r2SCAN+rVV10 gives the reaction Zn-O + CH3OH → Zn-OCH3 + H-O of one molecule with one Zn-O bond in amorphous InGaZnO4 (at one 1.97 Å bond picked for a low transition state, with the attacked Zn bonded to 4 O, and the leaving O to 2 Zn and 2 In at angles of 84°, 113° and 166° to the bond, at the transition state) (remark: a learned potential made the glass; other bonds change too; the highest of 2 saddles; a higher saddle may lie on the way) a Zn(attacked)–O(leaving) distance of 2.11 Å, a Zn···O separation of the attacked centre and the guest molecule's O of 2.30 Å, an O–H distance (O from the molecule, H the transferred atom) of 1.00 Å and an O···H distance (leaving atom to transferred atom) of 1.79 Å.